Calculated properties

GGA-PBEsol run on YScAl2N4 (P2/m), neutral Y monovacancy (V_Y), 32-atom cell, from the pure elements finished: defect formation energy = 7.97 eV
r²SCAN run on MgCd5S6 (P3m1), neutral Cd monovacancy (V_Cd) (site 5 of 5), 48-atom cell, from the pure elements finished: defect formation energy = 4.78 eV
r²SCAN run on In2GaAl3As6 (P3m1), neutral native As interstitial (As_i), 36-atom cell, from the pure elements finished: defect formation energy = 3.15 eV
r2SCAN-L run on Hf2NbGe (P4/mmm), neutral Hf-on-Ge antisite (Hf_Ge), 32-atom cell, from the pure elements (remark: doubtful: it includes the strain energy of another functional's geometry) finished: defect formation energy = 2.15 eV